Calculations on the gas-phase reaction Cr(CO)5(py) → Cr(CO)5 + pyridine (py: pyridine) with CCSD(T)//PBE0-D3(BJ) yield a bond strength as the dissociation enthalpy at T = 298 K of 150.5 kJ mol⁻¹.
Calculations on antipolar orthorhombic (Pbca) Hf0.5Zr0.5O2 with Ti on 18.8% of the cation sites (stress-free, one quasi-random Hf13Zr13Ti6O64 cell) with DFT-r2SCAN (remark: not checked against measurements) yield a smallest of the three pseudocubic lattice parameters of 4.965 Å, an intermediate edge length of the pseudocubic cell of 5.033 Å and a maximum pseudocubic lattice parameter of 5.198 Å.
Calculations on one triplet O2 molecule in SiO₂ (amorphous, ordinary density, from bond switching) with r2SCAN on r2SCAN+rVV10 geometries (remark: the same calculation in r2SCAN+rVV10 missed its lab check on average over such films; the glass is a bond-switching model; the search can miss sites where the gas takes an electron or reacts) yield an energy barrier for permeation from the gas phase to the highest saddle point on the most favourable path through the glass, median across 5 simulation cells of 0.66 eV.
With harmonic transition-state theory on r2SCAN+rVV10//rev-vdW-DF2, we obtain for decomposition of adsorbed CHCHCHCCHCH to adsorbed CHCHCCH and adsorbed C₂H₂ on the Ru(101̄1) surface (remark: the same calculation in rev-vdW-DF2 missed its lab check on barriers) a log10(k1/s⁻¹), forward step, T = 200 °C of 5.7, a log10(k1/s⁻¹), forward step, T = 300 °C of 7.1, a log10(k1/s⁻¹), forward step, T = 400 °C of 8.0 and a lg(k_rev/s⁻¹) at 300 °C, site-normalised, unit coverages of 3.2.
With r2SCAN ΔSCF on r2SCAN+rVV10 geometries, we obtain for a Hf atom (bonded to 9 N of the surface) of the adsorbed product of the step HfCl3* → HfCl2* + Cl* (earlier: HfCl4 dissociates at its bond to Cl) on clean β-Si₃N₄(0001) surface (adsorbate coverage of 0.67 per nm²) (remark: not checked against measurements; the surface is metastable, as it has a lower form; the product may have lower forms; less sure, as electrons probably drifted into a level that the hole pulls down; less sure for a transition metal in a compound) a Hf 4f7/2 CLS relative to Hf coordinated to 4 Cl in an isolated HfCl₄ molecule of -2.09 eV and a final-state contribution to the Hf 4f7/2 core-level shift relative to Hf bonded to 4 Cl in gas-phase HfCl₄ of -1.86 eV.
Calculations on a pair made of a N atom occupying an O lattice site and a H interstitial defect in monoclinic HfO₂ (P2₁/c) (most stable geometry for each charge state) with DFT-HSE06 (remark: not checked against measurements) yield a (0/2+) defect level above the top of the valence band of 1.59 eV, a dε(+2/0)/dP, referenced to the VBM of -5 meV/GPa and a shift per unit pressure of the (+2/0) trap depth measured from the conduction band edge, EC − ET of 6 meV/GPa.
Calculations on Snᵢ migration in 4H-SiC (P6₃mc) (path: the lowest for long-range travel within one plane, charge 0) with DFT-r2SCAN (remark: depends on the cell's size; a rival form or path lies close; not checked against measurements) yield a migration energy Em at ΔV/V0 = -1.5% (hydrostatic) of 2.809 eV, a migration energy Em at ΔV/V0 = +1.5% (hydrostatic) of 2.779 eV, a migration energy at -2% biaxial strain in the (001) plane of 2.054 eV, an activation energy for migration in the most favorable orientation, uniaxially stressed along [100] to -1% strain of 2.704 eV and an activation energy for migration in the most favorable orientation, uniaxially stressed along [100] to +1% strain of 3.030 eV.
With HSE06 on r2SCAN+rVV10 geometries, we obtain for α-PbO₂-type TiO₂ with 1 Ba and 2 Ta both substituting for Ti per 16 formula units (lowest in energy of the arrangements tried, cell shape and volume relaxed) (remark: the same calculation in r2SCAN+rVV10 missed its lab check; the rutile cell is partly reconstructed; the rutile cell can't hold a distortion that may lower it; the α-PbO2-type cell is partly reconstructed; these methods wrongly put other TiO2 phases below rutile; the α-PbO2-type cell's phonons weren't tested) an energy with the rutile phase taken as zero of -63.9 meV per formula unit.
With RPBE, we obtain for an adatom of palladium on the Pd–Si-terminated (0001) facet of Pd₂Si in the Fe₂P structure (bulk-truncated surface, most stable termination) (remark: not checked against measurements; the crystal distorts easily, so it may depend on the cell) an E_f,eff (300 °C, stoichiometric bulk reference) of 0.51 eV.
With ωB97M-V//ωB97X-D3(BJ), we obtain for the gas-phase dissociative electron attachment e⁻ + Hf(NMe2)(OH)2 → Hf(OH)2⁻ + NMe2 (remark: not checked against measurements) an Eth (thermochemical, 0 K) of 3.54 eV.
Calculations on an adatom of aluminum on the Al–Ni-terminated (110) facet of NiAl in the CsCl structure (ideal truncation of the bulk crystal) with DFT-r2SCAN (remark: not checked against measurements) yield a Vineyard attempt frequency across [001] of 2.3 THz and a magnitude of the imaginary phonon frequency at the diffusion saddle point, across [001] of 0.8 THz.
Calculations on wurtzite AlN with Mg on an Al site paired with a vacant N site at the 180° domain wall on (101̄0) ((10-10) IDB*, defect charge q = +2, sites (0.333, 0.667, 0) and (0.333, 0.667, -0.5) referred to the non-polar parent structure, wall area per defect 93 Å²) with r2SCAN+rVV10 yield a distance from Mg to its nearest bonded neighbour at the lowest-energy domain-wall site of 1.99 Å, an AIM charge of Mg (Bader partitioning) at its optimal site at the domain wall of 1.70 e, a d_min(Mg) in the preferred domain of 2.01 Å and a QTAIM (Bader) net charge of Mg in its favored domain of 1.70 e.
Calculations on a Pt atom occupying a Zn lattice site in wurtzite ZnO (P6₃mc) with r2SCAN with HSE06 band edges (remark: a charge may not be stable) yield a highest stable defect charge state of 3 e.
With DFT-r2SCAN, we obtain for an O atom (bonded to 1 In and 2 Ga; 3.47 Å from the defect) at interstitial H (charge -1; as H on metal; nearest metals In at 1.8 Å, Zn at 2.0 Å, Zn at 2.5 Å, Ga at 3.2 Å and Zn at 3.2 Å) in amorphous InGaZnO₄ quenched at 270 K/ps (remark: not checked against measurements; a learned potential made the glass; usually not the lowest form at this charge; includes a lasting rearrangement of the glass; without the cell's charged background, about 0.2 eV higher per unit of positive charge; with the core hole its sign may differ) an initial-state ΔBE(O 1s) vs. the O mean in the defect-free film of 0.17 eV and a defect-induced initial-state shift in the O 1s binding energy of the same atom of -0.01 eV.
Calculations on a Zn atom (bonded to 4 O at 1.90 to 2.23 Å) in a-In–Ga–Zn–O with cation ratio In:Ga:Zn = 4:2:3 (sample 6, generated by quenching, no defect introduced) with LAK on r2SCAN geometries (remark: such values missed their lab check; a learned potential made the glass) yield a ⁶⁷Zn quadrupolar coupling constant C_Q of 31.5 MHz.
With PBEsol ΔSCF on r2SCAN+rVV10 geometries, we obtain for a surface O atom (bonded to H and 2 Ti; 1.1 Å below the adsorbate-free surface's top heavy atom) beside reacted MoF6 (split into F5MoO (with O from the slab, on Ti) and F (on Ti)) on hydroxylated anatase TiO₂(001) slab with 4.7 terminally bound OH per nm² of surface (adsorbate coverage of 0.78 per nm²) (remark: its lab check passed, but had no case like this; the real surface's full reconstruction is left out; other products may be lower) an O 1s core-electron binding energy (CEBE) from the adsorbate-free substrate's vacuum level on a scale anchored to one measured line of 537.11 eV and an O 1s relative binding energy (substrate line set to zero) of 1.42 eV.
With r2SCAN with semicore states, we obtain for an O atom (bonded to 2 In, 1 Ga and 1 Zn at 1.86 to 2.49 Å) in a-In–Ga–Zn–O with cation ratio In:Ga:Zn = 2:1:2 (sample 3, generated by quenching, no defect introduced) (remark: such values missed their lab check; a learned potential made the glass) a C_Q(¹⁷O) of 3.04 MHz.
Calculations on a freestanding ZrO₂ membrane with (111) faces and 5 cation layers, derived from the monoclinic P21/c polymorph (after replacement of 2 O with 2 NH per 49 Å² on each of the two surfaces) with one-shot HSE06 on r2SCAN+rVV10 orbitals and geometries (remark: not checked against measurements; sensitive to the arrangement of H) yield a change in ionization potential relative to the bare film (from the bulk VBM, averaged over both surfaces) of -0.91 eV.
Calculations on the gas-phase dissociation 1,3-C4F6 → CF2CFCFCF + F (parent molecule: hexafluoro-1,3-butadiene) with r2SCAN-D4//ωB97X-D3(BJ) (remark: not checked against measurements) yield a bond dissociation energy D_0 of 5.36 eV.
With PBE0-D3(BJ), we obtain for the gas-phase reaction Si(SiH3)(OMe)3 → Si(SiH3)(OMe)2 + OMe (remark: not checked against measurements) a bond strength as the dissociation enthalpy at T = 298 K of 460.3 kJ mol⁻¹ and a ΔS_rxn at 298 K and 1 bar of 180 J/(mol K).
With HISS, we obtain for a Ni interstitial defect in wurtzite GaN (net spin moment: 2 μB for charge +2, 1 μB for charge +1) (remark: such values missed their lab check) a photon energy of vertical emission on electron capture at charge +2, if radiative of 1.64 eV, a vertical photoionization energy for electron emission from charge state +1 of 3.59 eV, a vertical optical emission energy, defect to valence band, charge +1 before capture of 0.47 eV and a Franck-Condon photoionization energy for hole release from charge +2 of 2.42 eV.
With DFT (LDA), we obtain for aluminum-doped HfO₂ in the polar Pca2_1 phase, Al on 6.25% of cation sites with compensating V_O on 1.56% of O sites ((001) film, equibiaxial strain -2%, one SQS realization (Hf₃₀Al₂O₆₃), lowest unconstrained path found for polarization switching in 32 f.u.) (remark: not checked against measurements; the path passes a structure below both polar states) a ΔEsw (switching barrier) of 36.0 meV per formula unit.
Calculations on gas-phase dissociative attachment (e + Ru(C₄H₆)(CO)₃ → CO + Ru(C₄H₆)(CO)₂⁻) (ligand: butadiene) with PBE0-D3(BJ)//ωB97X-D3(BJ) (remark: not checked against measurements) yield an Eth (thermochemical, 0 K) of 0.51 eV.
Calculations on a single Ru adatom at a close-packed step of Cu(100) with transition-state theory on r2SCAN+rVV10 (remark: this method missed its lab check on barriers; the adatom is metastable, as it's lower once it enters or rearranges the surface) yield an adatom jump rate per path on the terrace at 25 °C of 0.59 s⁻¹, an adatom jump rate per path on the terrace at 100 °C of 220 s⁻¹, an adatom jump rate per path on the terrace at 250 °C of 190000 s⁻¹ and an adatom jump rate per path on the terrace at 400 °C of 8e+06 s⁻¹.